Ti6C5F [C2/m], O substituting for C (site 2 of 3), 1 in 20 by r²SCAN → lattice constant a 5.366 Å, lattice constant b 9.255 Å, lattice constant c 5.338 Å, mean distance from the doped site to its 6 nearest neighbours 2.201 Å, change in volume per atom -0.124 %
In2Pd4Ti3 [P-3m1] by MS-B86bl → density of states within about 0.2 eV of the Fermi level 0.805 states/eV per atom, spin polarisation near the Fermi level 14.97 %, largest spin moment on one atom 0.734 μB
Ni2Ru4Sc5Hf [I4/mmm] by r²SCAN → bulk modulus 147 GPa
Co6NbTi [Fm-3m], substitutional hafnium on the titanium site (Hf_Ti), substitution level 1/4 by r²SCAN-L → density of states within about 0.4 eV of the Fermi level 1.132 states/eV per atom
YPdAs [P63mc], (11-20) surface, 4.3 Å film by HSE (remark: doubtful: this k-mesh is coarse for a metal) → ionization potential 4.86 eV
GaAgPtMg [F-43m], (110) facet, t_film = 6.7 Å by HSE → calculated band gap 0.00 eV
GaPtZrLi [F-43m] by WC → mean electron effective mass 1.80 electron masses
NiAs-type AlP, substitutional tin on the aluminum site (Sn_Al), substitution level 1/36 by r²SCAN → substitution energy 1.71 eV